Simulation summary

formula & symmetry & observed & theory & calculated band gap [eV] \\
\hline
rhombohedral PbGeO₃ & No. 161 & PbGeO3 (phase not stated): optical gap = 3.94 eV (powder, nanostructure, flower-like microstructures of nanorods 100-300 nm wide, optical absorption edge) & PBE & 0.0 \\
monoclinic CdZn₃Te₄ & No. 6 & - & PBE+D3 & 1.1 \\